First-principles data

When a C atom (bonded to 3 H and C; C-C 1.48 Å) of intact adsorbed acetone on dried amorphous SiO2 substrate with exposed, strained silicon sites and 1.4 × 10¹⁴ free OH groups per cm² (coverage 0.69 per nm²) is calculated with PBEsol ΔSCF on r²SCAN+rVV10 geometries (remark: its lab check passed, but had no case like this; one small patch, and a learned potential made the glass; the surface is metastable, as it has a lower form; at best metastable, as a reacted form is lower; less sure, as electrons probably drifted into a level that the hole pulls down), the C 1s core-level binding energy (CLBE, from the surface's pre-adsorption vacuum level, aligned to one measured peak) is 292.47 eV.